First-principles data

We ran DFT (r2SCAN) on InGaAl4N6 (Cm) and found that its atomic volume is 11.3 Å^3/atom.